Computed values

Formula & Symmetry & Case & Functional & Result \\
\hline
CrNiSi & Pnma & spins parallel & LDA & magnetization M 0.51 μB/atom \\
Hf$_2$Al & I4/mmm & - & HSE06 & lowest zone-center optical phonon frequency (negative if imaginary) 131.2 cm^-1 \\
Sr2W3O8 & C2/m & -2.4% biaxial strain in the (010) plane & r²SCAN & density of electronic states g(E) within roughly 0.4 eV on either side of the Fermi level 0.112 states/eV per atom; average in-plane normal stress (+ tensile, − compressive) -7.540 GPa \\
Al7P4Sb3 & R3m & - & MACE-MPA-0 (machine-learned potential) & E$_f$ -0.36 eV/atom \\